Compound  Space group  Case  Theory  Remark  Initial-state E_B(defective) − E_B(pristine) for N 1s, averaged over 3 atoms 2.6 Å from the defect center [eV]  N 1s initial-state CLS (binding-energy scale, perfect-crystal reference) of one atom at a distance of 3.0 Å from the defect centre [eV]  Initial-state E_B(defective) − E_B(pristine) for N 1s, averaged over 4 atoms 3.3 Å from the defect center [eV]  Initial-state E_B(defective) − E_B(pristine) for N 1s, averaged over 2 atoms 3.8 Å from the defect center [eV]  Initial-state E_B(defective) − E_B(pristine) for N 1s, averaged over 2 atoms 4.0 Å from the defect center [eV]
wurtzite GaN  P63mc  In on Ga's site next to O on N's site, charge +1  DFT (r2SCAN)  such values missed their lab check  0.35  0.60  0.53  0.47  0.43